Q: What does r²SCAN+rVV10 give for the reaction P-O + H2 → P-H + H-O of one molecule with one P-O bond in amorphous Si28B6P4O75 (BPSG, 3 B : 2 P : 14 Si) (final state of the reaction at a single representative bond with d(P–O) = 1.56 Å, ∠P–O–Si = 147°, attacked P bonded to 4 O, leaving O to 1 P + 1 Si) (remark: the glass is a bond-switching model)?
A: The P–O distance (attacked atom to leaving atom) is 3.24 Å, the P–H attack distance (target atom to the attacking atom of the molecule) is 1.39 Å, the r(attacking H···transferred H) is 3.71 Å and the leaving O–transferred H separation is 0.99 Å.

Task: estimate the PBE0-D3(BJ) result for gaseous [Sr(OMe)2]2.
Answer: shortest Sr-O distance, centre to ligand 2.174 Å, maximum centre–ligand Sr–O bond distance 2.516 Å, q_IAO of the central Sr 1.87 e, q(Sr) of the central atom from Bader analysis 1.65 e and interatomic distance between the two central atoms 3.180 Å